DFT results

1. 4H-silicon carbide, Au-on-Si substitution (AuSi), 4H polytype, charge -1, spin 1, on the hexagonal site of Si, about Cs symmetry, nucleus: C with 3 Si at 1.82 to 1.85 Å and 1 Au at 2.13 Å, 2.13 Å from the atom with the most spin: DFT-HSE06 (remark: the ground state is unsure) smallest-magnitude principal value of the ¹³C hyperfine tensor 1.98 MHz, intermediate-magnitude principal value of the ¹³C hyperfine tensor 5.68 MHz, ¹³C hyperfine tensor eigenvalue with the largest absolute value 44.6 MHz, core spin-polarisation contribution to the ¹³C Fermi contact term -17.7 MHz